formula	symmetry	system	functional	remark	result
Al(CH$_{3}$)$_{3}$* dissociation to Al(CH$_{3}$)$_{2}$* + CH$_{3}$* on the Al termination of θ-CuAl$_{2}$(001) at a precoverage of 21.9 Cu atoms nm⁻²	-	surface cell area 1.46 nm²	rev-vdW-DF2	the layer has a lower arrangement that the search missed; the barrier may be too high, as the path starts above the reactants' lowest state; the surface itself rearranges; counts from the reactant's rearranged layer; the top may be too high, as its layer is in a higher form than the reactant's; the layer is metastable	aluminum-carbon distance in the activated complex (bond being broken) 2.68 Å; imaginary frequency of the transition state (magnitude, rigid slab) 93 1/cm; q$_{Bader}$(ads) at the TS 0.32 e; change in forward activation energy on including zero-point energy 0.00 eV
HfN	Fm-3m	Mn migration by the vacancy mechanism, on N's site, paired with a vacancy of N	optB86b-vdW on r²SCAN geometries	not checked against measurements; activation energies built on it missed their lab check	migration barrier in all three dimensions 2.45 eV; E$_{saddle}$,max (solute hops) − E$_{min}$ (solute–vacancy pair) 1.73 eV
hydroxylated alpha-Al$_{2}$O$_{3}$ (0001) carrying 15.3 × 10¹⁴ bridging OH/cm²	-	band of the Si-O stretch of O bonded to two Al and Si (mixed with the skeletal bend at Si bonded to three C and O; one mode per cell) at the reacting site after the step O-H* + SiMe3Cl → O-SiMe3* + HCl, cell area 1.4 nm²	r²SCAN+rVV10	such values missed their lab check in r2SCAN+rVV10; the product may have lower forms	harmonic normal-mode frequency 918 1/cm; harmonic frequency with H replaced by D 885 1/cm
oxidation of the SiGe model compound Si(GeH$_{3}$)(SiH$_{3}$)$_{2}$–H at the Si–H bond with HO$_{2}$⁻ in aqueous solution	-	extra explicit H2O: 3, etchant: 1 mol/L, reaction type: multistep oxidation	ωB97M-V/C-PCM//B3LYP-D4	this method missed its lab check; probably too high, as this functional overestimates saddles with a long O-O bond	overall free-energy barrier ΔG‡ (25 °C, largest climb from the reactants or any earlier minimum) 87.0 kJ/mol; log10 of the Eyring rate constant per bond (s⁻¹) at 25 °C and 1 M etchant -2.5
interstitial H atom in the vicinity of the a-HfO$_{2}$/a-InGaZn$_{4}$O$_{7}$ interface	-	4.7 Å deep in the amorphous HfO$_{2}$ measured from interface #1, number of bonds: 1 to O for charge +1 e, 3 to Hf for charge -1 e	HISS	one site in one model; a metastable level in HSE06; the same calculation in HSE06 missed its lab check	thermodynamic charge-state transition energy (0/-1) measured from the valence band top of amorphous InGaZn$_{4}$O$_{7}$ 1.70 eV
amorphous SiO$_{2}$ with a surface OH concentration of 4.1 × 10¹⁴ cm⁻²	-	etch step (*O)SiF3 + HF(g) → *OH + SiF4(g) (HF breaking the last Si-O back bond, with a neighbouring group of the surface as the proton's relay; once the site has reacted with 1 HF), 1.45 nm² cell, Si site starting with 1.56, 1.57 and 1.57 Å bonds to F and one 1.59 Å bond to O	RPBE//r²SCAN+rVV10	not checked against measurements; a better way to the gas may need less; one patch of a glass that a learned potential made; one site of one small amorphous model; the surface is metastable, as it has a lower form	energy of the desorbed gaseous product relative to its adsorbed state -0.10 eV
AlN(10-10) surface terminated by one NH$_{2}$ per top-layer Al and one H per top-layer N	-	reaction N-H* + HfCl4 → N-HfCl3* + HCl (first ligand exchange), 0.93 nm² surface cell	RPBE//r²SCAN+rVV10	not checked against measurements; other bonds change too	reaction energy with both reactants and products at infinite separation 0.54 eV; reaction energy from separated reactants to adsorbed products, before desorption 0.12 eV; energy needed to release the adsorbed product into the gas phase 0.43 eV
aqueous Si–Si bond cleavage in Si(SiH$_{3}$)$_{2}$(OH)-SiH$_{3}$ (a cluster model of silicon) by H2O with the assistance of NH$_{3}$	-	3 added explicit waters, c(etchant) = 1 mol/L, along the associative path	B3LYP-D4/C-PCM	this method missed its lab check; rough, as its top isn't a saddle	Gibbs free energy rise ΔG (25 °C, between the two barrier-defining points of ωB97M-V) 87.6 kJ/mol
AlIn$_{3}$As$_{4}$	P-43m, cubic	molybdenum-for-indium substitution, alloy with ordered site occupancies	DD-RSH-CAM	-	highest thermodynamically stable charge state 1 e; minimum stable charge state 0.00 e
reduced-density amorphous InGaZnO$_{4}$ (ρ = 4.75 g cm⁻³)	-	Ga atom (bonded to 4 O; 3.35 Å from the defect) at an O vacancy (charge 0; the missing O was bonded to 2 In and 1 Ga; nearest metals Ga at 1.4 Å, In at 1.7 Å, In at 2.3 Å, Ga at 3.3 Å and Zn at 3.8 Å)	r²SCAN	such values missed their lab check; a learned potential made the glass	⁷¹Ga C_Q 12.9 MHz; quadrupolar asymmetry parameter η$_{Q}$ 0.64
aluminum monovacancy on the mixed aluminum–rhodium termination of CsCl-type RhAl(110)	-	unreconstructed surface	r²SCAN	this method missed its lab check on pure metals' adatoms; a lower path may exist	migration barrier across [001] 2.23 eV; Q$_{⊥}$ (E$_{f}$ + E$_{m}$) for diffusion perpendicular to [001], stoichiometric crystal at 300 °C 4.10 eV
ZrHfO$_{4}$	Cmmm, orthorhombic	nitrogen-for-oxygen substitution, at the 4g position coordinated by 1 Hf and 2 Zr atoms, mean bond length 2.10 Å	r²SCAN with HSE06 band edges	a further charge may be stable; this method missed its lab check	highest thermodynamically stable charge state 5 e; minimum stable charge state -1 e